Calculated properties

crystal & space group & case & method & result & measured \\
\hline
RuFeCl$_{6}$ & - & two-dimensional (2D) nanosheet & AM05 & largest spin moment on one atom 3.756 μB & - \\
Fe$_{2}$CoNi$_{2}$ & I4mm & - & GGA-PBEsol & largest spin moment on one atom 2.375 μB & - \\
SrCaTiMnO6 & Pmmm & - & r²SCAN & largest spin moment on one atom 2.694 μB & - \\
ZrCrN$_{2}$ & P-3m1 & in the ZrMoN$_{2}$ lattice & HSE & largest spin moment on one atom 2.441 μB & - \\
NaCrSe$_{2}$ & R-3m & +1% isotropic strain within the (0001) plane & PBE+U & largest spin moment on one atom 3.337 μB & unstrained NaCrSe2 (R-3m): ordered moment 2.36 μB (for Cr, powder neutron diffraction) \\
K2MnF4 & I4/mmm & -1.5% uniaxial strain along [110] & r²SCAN & largest spin moment on one atom 4.469 μB & unstrained K2MnF4 (K2NiF4 type, I4/mmm): ordered moment 4.54 μB (single crystal, for Mn, 4.2 K, neutron scattering) \\
Ni$_{7}$ZnO$_{8}$ & Amm2 & - & PBE+U & largest spin moment on one atom 1.790 μB & - \\
Ca5Ni9P7 & P-6 & - & GGA-PBE & largest spin moment on one atom 0.000 μB & - \\
V7ZnO12 & P-1 & - & PBE+U & largest spin moment on one atom 1.890 μB & - \\
cobalt(II) chloride & P-3m1 & in the CoBr$_{2}$ lattice & HSE & largest spin moment on one atom 2.720 μB & unstrained CoCl2 (rhombohedral, R-3m): ordered moment 3.1 μB (for Co, neutron diffraction) \\
VTe2 & - & sheet, +2.25% uniaxial strain in its plane, at right angles to a shortest lattice vector, other dimensions held & GGA-PBE & largest spin moment on one atom 1.094 μB; energy relative to the unstrained cell 2.368 meV/atom; uniaxial stress, positive in tension 0.764 N/m & - \\
MnSnCl$_{6}$ & R3 & +3% isotropic strain within the (0001) plane & HSE & largest spin moment on one atom 4.558 μB & - \\